Simulation summary

1. first transition state in the aqueous cleavage of the Si-N bond of SiF3-N(SiH3)2 (a cluster model of silicon nitride) by acid hydrolysis with H3O⁺, 2 further explicit waters, etchant at 1 mol/L, associative path; at this point: Si-O forms: ωB97M-V/SMD//B3LYP-D4 Wiberg bond index of the Si–N bond to the leaving group 0.82, intrinsic atomic orbital (IAO) charge on the Si center 2.03 e, IAO partial charge of the leaving nitrogen atom -1.35 e, Wiberg bond index (WBI) for the incipient Si–O bond 0.14
2. first transition state in the aqueous cleavage of the Si-N bond of Si(OSiH3)3-NHSiH3 (a cluster model of silicon oxynitride) by H2PO4⁻, 3 further explicit waters, etchant at 1 mol/L, associative path; at this point: Si-O forms: ωB97M-V/SMD//B3LYP-D4 Wiberg bond index of the Si–N bond to the leaving group 0.77, intrinsic atomic orbital (IAO) charge on the Si center 1.83 e, IAO partial charge of the leaving nitrogen atom -1.16 e, Wiberg bond index (WBI) for the incipient Si–O bond 0.22